Calculated properties

the reaction Al(C2H5)(acac)* → Al(acac)* + C2H5* on Al/Cu-terminated θ-CuAl2(101) (acac: acetylacetonate) was studied in optB88-vdW//rev-vdW-DF2 (remark: the same calculation in rev-vdW-DF2 missed its lab check), where its ETS − EIS, with the adsorbed reactant as initial state equals 0.97 eV.